We ran harmonic transition-state theory on rev-vdW-DF2 on the reaction CH2C* → CH2* + C* on Ru(10-11) (remark: this method missed its lab check on barriers) and found that its lg(k<sub>fwd</sub>/s⁻¹) at 200 °C is 2.4, its lg(k<sub>fwd</sub>/s⁻¹) at 300 °C is 4.3, its lg(k<sub>fwd</sub>/s⁻¹) at 400 °C is 5.7 and its log10 of the reverse reaction rate per site in s⁻¹ at unit coverages and 300 °C is -0.3. When the surface reaction MoF<sub>2</sub>(ads) + H(ads) → MoF(ads) + HF(ads) on Mo(110) is calculated with harmonic transition-state theory on r2SCAN+rVV10//rev-vdW-DF2 (remark: the same calculation in rev-vdW-DF2 missed its lab check on barriers; a lower path, on which other bonds change too, may exist), the log10 of the site-normalized forward rate constant in s⁻¹ at unit coverages, 200 °C is -12.5, the log10 of the site-normalized forward rate constant in s⁻¹ at unit coverages, 300 °C is -7.8, the log10 of the site-normalized forward rate constant in s⁻¹ at unit coverages, 400 °C is -4.5 and the log10 of the reverse reaction rate per site in s⁻¹ at unit coverages and 300 °C is 8.9. When the surface reaction CHCHCHCHCCHO(ads) + O(ads) → CCHCHCHCCHO(ads) + OH(ads) on Ir(211) is calculated with harmonic transition-state theory on RPBE//rev-vdW-DF2 (remark: a much lower path may exist), the log10 of the site-normalized forward rate constant in s⁻¹ at unit coverages, 200 °C is -9.8, the log10 of the site-normalized forward rate constant in s⁻¹ at unit coverages, 300 °C is -5.7, the log10 of the site-normalized forward rate constant in s⁻¹ at unit coverages, 400 °C is -2.8 and the log10 of the reverse reaction rate per site in s⁻¹ at unit coverages and 300 °C is -1.7. We ran harmonic transition-state theory on RPBE//rev-vdW-DF2 on HCHO* → CH<sub>2</sub>* + O* on Co/Si-terminated CoSi(100) and found that its lg(k<sub>fwd</sub>/s⁻¹) at 200 °C is 7.1, its lg(k<sub>fwd</sub>/s⁻¹) at 300 °C is 8.1, its lg(k<sub>fwd</sub>/s⁻¹) at 400 °C is 8.9, its log10 of the reverse reaction rate per site in s⁻¹ at unit coverages and 300 °C is 4.7 and its base-10 logarithm of the reactive sticking coefficient at 300 °C is -2.4. We ran harmonic transition-state theory on optB88-vdW//rev-vdW-DF2 on Me-amd* + SiH<sub>2</sub>* formation from SiH<sub>2</sub>N(C(CH<sub>3</sub>)(NCH<sub>3</sub>))(CH<sub>3</sub>)* on a (111)-oriented Ni surface (Me-amd: N,N'-dimethylacetamidinate) (remark: the same calculation in rev-vdW-DF2 missed its lab check on barriers) and found that its lg(k<sub>fwd</sub>/s⁻¹) at 200 °C is 10.0, its lg(k<sub>fwd</sub>/s⁻¹) at 300 °C is 10.6, its lg(k<sub>fwd</sub>/s⁻¹) at 400 °C is 11.0 and its log10 of the reverse reaction rate per site in s⁻¹ at unit coverages and 300 °C is 9.9. When SiH<sub>4</sub>* → SiH<sub>3</sub>* + H* on Rh(111) precovered with 7.0 Cl/nm² (simulation cell of 1.01 nm² in the surface plane) is calculated with harmonic transition-state theory on r2SCAN+rVV10//rev-vdW-DF2 (remark: the same calculation in rev-vdW-DF2 missed its lab check on clean surfaces' barriers; an adsorbed state may be short-lived; it may split as it lands; the slab's lower magnetic state isn't used), the lg(k<sub>fwd</sub>/s⁻¹) at 200 °C is 12.6, the lg(k<sub>fwd</sub>/s⁻¹) at 300 °C is 12.6 and the lg(k<sub>fwd</sub>/s⁻¹) at 400 °C is 12.7. We ran harmonic transition-state theory on RPBE//rev-vdW-DF2 on the reaction CH2NH* → CH2* + NH* on Al/Ni-terminated NiAl(110) and found that its lg(k<sub>fwd</sub>/s⁻¹) at 200 °C is 3.3, its lg(k<sub>fwd</sub>/s⁻¹) at 300 °C is 5.1, its lg(k<sub>fwd</sub>/s⁻¹) at 400 °C is 6.4, its log10 of the reverse reaction rate per site in s⁻¹ at unit coverages and 300 °C is 4.0 and its base-10 logarithm of the reactive sticking coefficient at 300 °C is -10.1. When hydrogen loss from adsorbed SiH<sub>3</sub> (SiH<sub>3</sub>* → SiH<sub>2</sub>* + H*) on the Mo/Si-terminated (110) slab of tetragonal MoSi<sub>2</sub> is calculated with harmonic transition-state theory on optB88-vdW//rev-vdW-DF2 (remark: the same calculation in rev-vdW-DF2 missed its lab check on barriers), the lg(k<sub>fwd</sub>/s⁻¹) at 200 °C is 11.0, the lg(k<sub>fwd</sub>/s⁻¹) at 300 °C is 11.4, the lg(k<sub>fwd</sub>/s⁻¹) at 400 °C is 11.7 and the log10 of the reverse reaction rate per site in s⁻¹ at unit coverages and 300 °C is 8.8. We ran harmonic transition-state theory on rev-vdW-DF2 on the reaction SiH(CH3)3* → SiH(CH3)2* + CH3* on Co(0001) (remark: this method missed its lab check on barriers; it probably has a faster way to split) and found that its lg(k<sub>fwd</sub>/s⁻¹) at 200 °C is -1.7, its lg(k<sub>fwd</sub>/s⁻¹) at 300 °C is 0.5, its lg(k<sub>fwd</sub>/s⁻¹) at 400 °C is 2.0, its log10 of the reverse reaction rate per site in s⁻¹ at unit coverages and 300 °C is -8.1 and its base-10 logarithm of the reactive sticking coefficient at 300 °C is -11.4. We ran harmonic transition-state theory on optB88-vdW//rev-vdW-DF2 on AlH(CH<sub>3</sub>)<sub>2</sub>Cl* → AlH(CH<sub>3</sub>)<sub>2</sub>* + Cl* on Al/Rh-terminated RhAl(110) (remark: the same calculation in rev-vdW-DF2 missed its lab check on barriers; a bond is so stretched that an adsorbate may be little more than its pieces; the barrier may be far too high, as the path may not begin at the reactant's lowest pose; only an estimate, as no saddle converged) and found that its lg(k<sub>fwd</sub>/s⁻¹) at 200 °C is 9.3, its lg(k<sub>fwd</sub>/s⁻¹) at 300 °C is 9.8, its lg(k<sub>fwd</sub>/s⁻¹) at 400 °C is 10.2 and its log10 of the reverse reaction rate per site in s⁻¹ at unit coverages and 300 °C is 8.8.